reaction TiBr4* + SiH3* → TiBr3* + SiH3Br* on Si-terminated C49-TiSi2(021) (axes a < c < b)
functional: optB88-vdW//rev-vdW-DF2
remark: the same calculation in rev-vdW-DF2 missed its lab check; the barrier may be too low, as DFT didn't follow the whole path; a lower minimum lies just before the saddle; DFT didn't follow the whole path
energy barrier measured from the isolated adsorbed reactants: 0.88 eV

unsupported (111) nanosheet comprising 10 cationic layers of orthorhombic Pca21-ZrO2, Ps along c, 1 × (F⁻ adsorbed on the + face, F replacing O on the − face) per cell of area 46 Å²
functional: r2SCAN+rVV10
remark: the same calculation in HSE06 missed its lab check; the k-mesh can miss a band edge
IP (bulk VBM, P⁺ surface): 7.48 eV
E_vac − E_VBM(bulk) at the negative polar surface: 7.06 eV

isolated neutral He–Hf atom pair, lowest-energy state found, classical scattering from the repulsive branch, as a function of c.m. collision energy
functional: scalar-relativistic r2SCAN
remark: not checked against measurements
cross section for momentum transfer at an energy of 100 eV: 1.72 Å²
cross section for momentum transfer at an energy of 300 eV: 0.888 Å²
cross section for momentum transfer at an energy of 1000 eV: 0.381 Å²
cross section for momentum transfer at an energy of 3000 eV: 0.154 Å²

H-precovered 4H-SiC(000-1) surface with bilayer steps, bare only where the reaction needs open sites, reaction PH3(g) → PH2* + H* (dissociative adsorption) at two neighbouring atoms of a step's edge (bare Si and bare Si), surface supercell of 2.62 nm²
functional: r2SCAN+rVV10
Bader charge of the reacting P atom at the transition state: 1.31 e
Bader charge of the reacting H atom at the transition state: -0.43 e

reactant complex of the gas-phase silylation Cu(iPr-amd) + Si2H6 → Cu(SiH3) + SiH3N(C(CH3)(NCH(CH3)2))(CH(CH3)2), singlet; iPr-amd: N,N'-diisopropylacetamidinate
functional: ωB97M-V//ωB97X-D3(BJ)
remark: not checked against measurements
enthalpy relative to the separated reactants at 298 K: -98.5 kJ mol⁻¹

Ti2CN (I4_1/amd, #141), vacancy-mediated migration of Mo, ordered alloy, substitutional on the Ti site, paired with a Ti vacancy
functional: PBEsol on r2SCAN geometries
remark: the same calculation in r2SCAN missed its lab check; diffusion in real samples may be far faster
Ea for diffusion, equilibrium cv, vs. bulk Ti: 10.43 eV

amorphous HfO2, one N2 molecule
functional: rev-vdW-DF2 on r2SCAN+rVV10 geometries
remark: not checked against measurements; a learned potential made the glass; for the intact gas, which may also react with the glass
solution energy at the most stable site (relative to the free gas, negative if bound, median of 5 cells): 1.47 eV

GaAs (gallium arsenide) (F-43m, #216), shifted antiphase boundary on (110), after in-plane rigid-body translation from the ideal structure, repeat period 30 Å
functional: HSE06 on r2SCAN geometries
remark: not checked against measurements
calculated Eg without the fault: 1.353 eV

Mo deposition on an Mo(321) substrate by thermal ALD with sequential exposures to MoO2Br2 and then CH3OH, doses: 10 Pa for 2 s then 100 Pa for 10 s, with 5 s purges
functional: a mean-field microkinetic model on r2SCAN+rVV10//rev-vdW-DF2 (worse than guessing on published processes)
remark: this model missed its lab check; every site acts as a step edge in the model; saturation is unsure, as dense layers rebuild the surface; no growth of Mo, with solid MoO2 favoured; that may be false, as this functional puts deposition too far uphill; not yet steady
net areal density of Mo atoms added per cycle at 200 °C: 0.0072 atoms/nm²

wurtzite gallium nitride, interstitial O atom (O(i)), charge -1, spin 1/2, about Cs symmetry, nucleus: Ga with 4 N at 1.83 to 1.97 Å, 1.83 Å from the atom with the most spin
functional: HSE06
remark: this charge is never the stable one; the isotropic part lacks core polarization
gallium-69 hyperfine parameter along the principal axis of weakest coupling: -83.7 MHz
intermediate-magnitude principal value of the ⁶⁹Ga hyperfine tensor: -94.6 MHz
largest-magnitude principal value of the ⁶⁹Ga hyperfine tensor: -95.4 MHz

C (carbon) (Fd-3m, #227), inclusion of four hexagonally stacked layers on (111), two-interface total
functional: r²SCAN
remark: not checked against measurements
planar fault energy: 637 mJ/m²
unrelaxed fault energy: 746 mJ/m²

lanthanum-doped Hf0.5Zr0.5O2 in the polar Pca2_1 phase, La on 12.5% of cation sites with compensating V_O on 3.12% of O sites, (111) growth plane, 0% biaxial strain, disorder represented by a single quasi-random Hf14Zr14La4O62 supercell
functional: HSE06 on r2SCAN+rVV10 geometries
remark: not checked against measurements
calculated band gap Eg (counting any defect levels): 5.35 eV

low quartz (silica), N–N defect pair (NO–NO), charge -1, spin 1/2, about C1 symmetry, nucleus: Si with 3 O at 1.63 Å and 1 N at 1.67 Å, 1.67 Å from the atom with the most spin
functional: HSE06
remark: HSE06, which gave the structure, may spread the hole too far
N↑ − N↓ in the atom's Voronoi cell: 0.015 electrons
atomic s spin population ρs (PAW sphere): -0.003 electrons
site-projected net spin of p character (PAW sphere): -0.001 electrons
atomic d spin population ρd (PAW sphere): 0.009 electrons

isolated neutral Kr–Ta atom pair, most stable electronic state found, E = 0 for the dissociated atoms
functional: scalar-relativistic CCSD(T)
remark: not checked against measurements
interatomic potential at 0.6 Å: 1625.1 eV
interatomic potential at 0.7 Å: 911.5 eV
interatomic potential at 0.8 Å: 547.1 eV
interatomic potential at 0.9 Å: 342.2 eV
interatomic potential at 1 Å: 219.6 eV

monocation [In(C6H4O2)(H2O)4]⁺ in water solution, octahedral, singlet, ligand bound by 2 phenolic O; ligand, in any protonation state: catecholate
functional: B3LYP-D4/C-PCM with 12 explicit outer waters
mean bond length from In to the ligand's phenolic O: 2.156 Å
mean In–O(aqua) distance: 2.217 Å
number of solute–outer water hydrogen bonds with the solute as donor: 8
hydrogen-bond number NHB (donor: outer waters, acceptor: solute): 5

single Ir atom adsorbed at the B step edge (triangular microfacet) of Rh(111)
functional: r2SCAN+rVV10
remark: this method missed its lab check on metal adatoms; the adatom is metastable, as it's lower once it enters or rearranges the surface; the slab's magnetism may be an artefact
energy change on adsorbing a free atom at the step's foot (negative if bound): -6.387 eV

H-passivated Si(100)-2×1 with each dimer atom bonded to one H, reaction Si-H* + MoOF4 → Si-F* + MoHOF3, 1.18 nm² supercell, gas pressure 10 Pa
functional: transition-state theory on rev-vdW-DF2//r2SCAN+rVV10
remark: this method missed its lab check on sticking probabilities; an electron probably moves on adsorption
Arrhenius activation energy at 250 °C, relative to the adsorbed state: 0.80 eV
base-10 logarithm of the unimolecular rate constant from the adsorbed state in s⁻¹ at 250 °C: 4.9

gaseous Ni(NH2)2, name: diamidonickel
functional: CCSD(T)//ωB97X-D3(BJ)
remark: not checked against measurements; a ground state's spin is unsure
IP_ad: 8.37 eV

O_i near the a-HfO2/a-InGaZnO4 interface, 1.8 Å into the amorphous HfO2 from interface 1, bonded to 3 Hf at charge +2, bonded to 1 Ga + 2 Hf + 1 In at charge -2
functional: r²SCAN
remark: one site in one model; one charge is only metastable; the defect moves or rebonds away from this site; the same calculation in HSE06 missed its lab check
thermodynamic transition level ε(0/-1) relative to the valence band maximum of amorphous InGaZnO4: 1.89 eV

Hf(NMe2)4 adsorbed on TiN(111), with a full layer of O in the places of the next N, and H on one O in three, coverage 0.62 per nm², intact
functional: r2SCAN+rVV10
remark: an idealized termination; at best metastable, as a reacted form is lower in r2SCAN+rVV10
Q_Bader(adsorbate), net: 0.02 e
adsorbate-induced work-function shift, Δφ: 0.14 eV

hydroxylated MgO(111), with 13.1 bridging OH per nm², reaction O-H* + InMe3 → O-InMe2* + CH4 (first ligand exchange), simulation cell of area 0.91 nm²
functional: HSE06-D3(BJ)//r2SCAN+rVV10
remark: r2SCAN+rVV10 missed its lab check on barriers
E_act (adsorbed reactants → TS): 0.91 eV
ETS relative to the separated reactants: -0.43 eV
reverse barrier height measured from the adsorbed product state: 1.33 eV
overall ΔE‡ including the desorption step (greatest rise from any state to any that follows it): 0.91 eV

gas-phase dissociative electron attachment e⁻ + CaMe2 → CaMe⁻ + CH3
functional: r2SCAN-D4//ωB97X-D3(BJ)
remark: not checked against measurements
reaction threshold energy from thermochemistry at 0 K: 1.17 eV

one-layer-thick 2D MoS2, one impact of a neutral 5 eV Cl atom, incident along the normal, on a line that passes 1.44 Å from S at the top and 1.89 Å from S at the top, slab at 0 K, at the moment of the greatest force on the projectile
functional: r2SCAN+rVV10 on r2SCAN geometries
remark: not checked against measurements; one trajectory, not a mean
PE vs. resting slab + distant projectile: 3.53 eV

amorphous In-Zn oxide (In:Zn = 1:3), O atom (bonded to 1 In and 2 Zn; to 1 In and 3 Zn without the defect; 3.18 Å from the defect) at an O vacancy (charge +2; the missing O was bonded to 1 In and 3 Zn; nearest metals Zn at 1.9 Å, In at 2.6 Å, Zn at 2.7 Å, Zn at 2.7 Å and Zn at 3.1 Å)
functional: r²SCAN
remark: not checked against measurements; a learned potential made the glass; without the cell's charged background, about 0.2 eV higher per unit of positive charge; with the core hole its sign may differ
ΔEB(O 1s, initial state) with respect to the pristine-film O average: -0.26 eV
change in the atom's initial-state O 1s binding energy on introducing the defect: 0.15 eV